Simulation summary

DFT (PBEsol) predicts that monoclinic In2Al2S5O in C2, No. 5 has a mean nearest-neighbour (NN) distance of oxygen for a coordination number of 2 of 2.046 Å and a mean nearest-neighbour (NN) distance of sulfur for a coordination number of 2 of 2.401 Å.